Simulation summary

According to DFT-HSE06, the Fe$_{4}$Rh$_{5}$Cu (101) surface (space group P4/mmm, #123) (thickness t = 5.8 Å) has a magnetization M of 1.97 μB per atom.
At the DFT-PBEsol level, the (100) surface of Y2MnAsO8 (space group I-4m2) (3.5 Å film) shows a magnetization M of 0.17 μB per atom.
At the mBEEF level, hexagonal perovskite cesium vanadium trichloride (remark: not the ground state) shows a magnetization M of 0.60 μB per atom.
According to HSEsol, the FePdNi$_{4}$ (100) surface (space group C2/m, #12) (thickness t = 11.3 Å) has a magnetization M of 1.17 μB per atom.